Formula	Symmetry	System	Functional	Remark	Result	experiment
La2Au3Ga5	P-4m2	neutral La-on-Ga antisite (site 1 of 4), 30-atom cell	GGA-PBEsol	-	DOS near E_F (about ±0.4 eV) 0.444 states/eV per atom	-
La3Ni2Ge2	Immm	(100) surface, 10.6 Å film	r²SCAN	-	surface energy γ 1.11 J/m²	-
TiSiO4	#216	substitutional Nb on the Ti site, 1 of 4 replaced	LAK	-	net spin magnetization integrated over the cell 1 μB; maximum local spin moment 0.630 μB	-
Zr2TiO6	P42/mnm	(100) surface, 4.8 Å film	r2SCAN+D3(BJ)-ATM	-	conduction band minimum below the vacuum level 3.79 eV	-
MgKRbH4	#107	neutral vacancy on the Mg sublattice, 63-atom cell, chemical potentials of the pure elements	HSE	doubtful: it includes the strain energy of another functional's geometry	defect formation energy 6.79 eV	-
CoPtCu12	R-3	-	MACE-MPA-0 (machine-learned potential)	not the ground state	compression modulus 141 GPa	-
(1 0 0) Ir2EuSi2 surface	#139	6.1 Å thin film	HSE	doubtful: it includes the strain energy of another functional's geometry	surface energy γ 1.91 J/m²	-
(11-20) In4P2AsSb surface	#156	10.7 Å thin film	HSE	-	calculated E_g (direct) 1.341 eV	-
(1 1 0) In2Ag2Au3 surface	#12	7.6 Å thin film	LDA	-	WF 4.46 eV	-
(10-10) Nb3CN2 surface	#189	17.8 Å thin film	GGA-PBEsol	-	surface energy γ 2.95 J/m²	-
Mo5WN3	#156	neutral vacancy on the N sublattice (site 3 of 3), 36-atom supercell	BEEF-vdW	-	DOS near E_F (about ±0.4 eV) 0.647 states/eV per atom	-
(0 0 1) Sc2SiSe surface	#63	7.4 Å thin film	HSE	doubtful: it includes the strain energy of another functional's geometry	surface energy γ 1.27 J/m²	-
Ta3AsP2	P-6m2	(11-20) surface, 6.6 Å film	HSE	-	calculated band-gap energy 0.22 eV	-
V4O9N	#1	dopants on nearby sites	r2SCAN+D3(BJ)	-	unit-cell parameter a 7.279 Å; lattice constant b 7.520 Å; c 7.643 Å; shortest N···N pair distance d_min 2.670 Å	-
SiTe	#36	-	rVV10	-	calculated band-gap energy 0.16 eV	SiTe (amorphous): optical gap 1.24 eV (mobility edge to mobility edge transition, pump-probe reflectivity)
(1 1 0) AgW6 surface	#12	8.1 Å thin film	r²SCAN	-	DOS near E_F (about ±0.2 eV) 0.770 states/eV per atom	-
(0 1 0) ordered Mg0.5Cd0.5S surface	#33	4.1 Å thin film	HSE12	doubtful: it includes the strain energy of another functional's geometry	surface energy γ 0.42 J/m²	-
hexagonal Laves phase Ir2Mg	-	-	GGA-PBEsol	-	formation energy -0.23 eV per atom	-
MnSiGe	#42	-	MS0	-	DOS near E_F (about ±0.4 eV) 0.186 states/eV per atom; spin polarisation near the Fermi level 85.17 %; maximum local spin moment 1.084 μB	-
Ca3Pt2In3	P-62m	(10-10) surface, 6.4 Å film	r2SCAN+SOC	doubtful	DOS near E_F (about ±0.2 eV) 0.722 states/eV per atom	-
Ir3Ca5O12	#189	substitutional Pb on the Ca site (6-fold site), 1 of 10 replaced	r²SCAN	-	unit-cell parameter a 9.417 Å; c 3.220 Å; avg. dopant–NN distance (6 neighbors) 2.432 Å; change in cell volume per atom 0.704 %	-
AlMoWTi	#216	neutral Ti-on-Al antisite defect, 32-atom supercell	optB86b-vdW	-	DOS near E_F (about ±0.4 eV) 0.816 states/eV per atom	-
NiCu4Si2S7	#1	substitutional Ge on the Si site, 1 of 4 replaced	GGA-PBEsol	-	unit-cell parameter a 5.207 Å; lattice constant b 6.276 Å; c 8.097 Å; avg. dopant–NN distance (4 neighbors) 2.273 Å; change in cell volume per atom 0.991 %	-
CoHfSr4O8	#65	-	r2SCAN+rVV10	-	maximum local spin moment 0.853 μB	-